Compound; Symmetry; Functional; Result
ZrCuSiAs-type LaZnAsO; P4/nmm; r²SCAN; "ρ_calc 6.43 g/cm3; energy above the convex hull of competing phases -130 meV/atom; cohesion energy 4.86 eV/atom"
AlCoO8V2; Cm; r²SCAN; volume per atom 11 Å³ per atom